{"compound": "AlMe3 adsorbed on Si(110) with one H on each top Si atom", "system": "molecularly adsorbed at 0.80 per nm²", "method": "RPBE-D3//r2SCAN+rVV10", "remark": "not checked against measurements", "adsorption energy relative to ½ Al2Me6 [eV]": 0.00}
{"compound": "H-covered InN(0001)-2×2 with N adatoms", "system": "reaction GaCH3(g) → GaCH3* (adsorption of a growth species), 1.30 nm² cell", "method": "HSE06-D3(BJ)//r2SCAN+rVV10", "remark": "not checked against measurements; a bond of the slab itself opens", "Ead (< 0 for a bound adsorbate) [eV]": -2.71}
{"compound": "one HCl molecule on freestanding O-doped porous graphene (pore of one missing six-atom ring, 6 substitutional O atoms at the rim)", "method": "rev-vdW-DF2 on r2SCAN+rVV10 geometries", "remark": "r2SCAN+rVV10 missed its lab check on the few such cases measured", "physisorption binding energy Eb (negative for a bound state) [eV]": -0.269}
{"compound": "AlMe2Cl adsorbed on InP(100)-(2×2), ending in P dimers with one H each", "system": "molecularly adsorbed at 0.72 per nm²", "method": "rev-vdW-DF2//r2SCAN+rVV10", "remark": "not checked against measurements; at best metastable, as a reacted form is lower in r2SCAN+rVV10", "ΔE_ads relative to ½ [Al(CH3)2Cl]2(g) [eV]": -0.61}
{"compound": "atomic F adsorbate on the Rh(111) slab", "system": "F coverage 1.8 atoms/nm², lowest-energy site", "method": "BEEF-vdW on rescaled rev-vdW-DF2 geometries", "remark": "the same calculation in rev-vdW-DF2 missed its lab check on pure metals", "adsorption energy (F taken from gaseous HF minus ½ H2, negative if exothermic) [eV]": 0.07}
{"compound": "AlCl3 adsorbed on bare Ge(100), with buckled dimers (p(2×2))", "system": "coverage 0.78 per nm², intact", "method": "ωB97M-V//r2SCAN+rVV10", "remark": "the same calculation in r2SCAN+rVV10 missed its lab check", "adsorption energy with respect to 1/2 Al₂Cl₆(g) [eV]": -1.19}
{"compound": "AlMe3 adsorbed on α-cristobalite SiO2(101) with 4.9 Si-CH3 per nm²", "system": "molecularly adsorbed at 0.61 per nm²", "method": "rev-vdW-DF2//r2SCAN+rVV10", "remark": "not checked against measurements", "adsorption energy relative to ½ Al2Me6 [eV]": 0.08}
{"compound": "AlCl3 adsorbed on bare Si0.5Ge0.5(100), with buckled dimers (p(2×2))", "system": "coverage 0.82 per nm², intact", "method": "ωB97M-V//r2SCAN+rVV10", "remark": "the same calculation in r2SCAN+rVV10 missed its lab check; one random arrangement of the alloy", "adsorption energy with respect to 1/2 Al₂Cl₆(g) [eV]": -1.49}
{"compound": "AlMe3 adsorbed on AlN(0001), with three F for every four top Al atoms", "system": "molecularly adsorbed at 1.00 per nm²", "method": "RPBE-D3//r2SCAN+rVV10", "remark": "not checked against measurements; the slab has an unscreened polarization field; a bond of the surface opens", "adsorption energy relative to ½ Al2Me6 [eV]": -2.54}
{"compound": "adsorbate-free GaN(11-20)", "system": "reaction GaCH3(g) → GaCH3* (adsorption of a growth species), 1.14 nm² simulation cell", "method": "rev-vdW-DF2//r2SCAN+rVV10", "remark": "not checked against measurements", "Ead (< 0 for a bound adsorbate) [eV]": -2.04}
{"compound": "AlMe2Cl adsorbed on GaAs(100)-(2×2), ending in As-S pairs", "system": "molecularly adsorbed at 0.78 per nm²", "method": "HSE06-D3//r2SCAN+rVV10", "remark": "not checked against measurements", "ΔE_ads relative to ½ [Al(CH3)2Cl]2(g) [eV]": -0.74}
{"compound": "AlMe2Cl adsorbed on hydroxylated hexagonal La2O3(0001), with 10.0 OH per nm²", "system": "molecularly adsorbed at 0.83 per nm²", "method": "RPBE-D3//r2SCAN+rVV10", "remark": "not checked against measurements; one of several forms of this termination; the surface is metastable, as it has a lower form", "ΔE_ads relative to ½ [Al(CH3)2Cl]2(g) [eV]": -1.93}